Calculated properties

| Compound | Space group | System | Method | ¹⁴N quadrupole coupling constant e²qQ/h [MHz] | Spin density integrated over the atom's Voronoi cell [electrons] |
|---|---|---|---|---|---|
| wurtzite AlN | P6₃mc, No. 186 | complex formed by an aluminum-site vacancy and a sulfur substitutional on nitrogen, charge 0, spin 1, about Cs symmetry, nucleus: N with 4 Al at 1.89 to 1.90 Å, 2.9 Å from the atom with the most spin, mean of 2 alike, the lower in isotropic coupling's size of 2 such | r2SCAN on HSE06 geometries | -0.05 | 0.034 |